Calculations on the reaction Sb2(g) → Sb2* (adsorption of a growth species) on clean InP(001)-2×4 mixed-dimer model (A_cell = 2.77 nm²) with r²SCAN+rVV10 (remark: a bond of the slab itself opens) yield a shortest bond from the adsorbed Sb to the surface's In of 2.74 Å.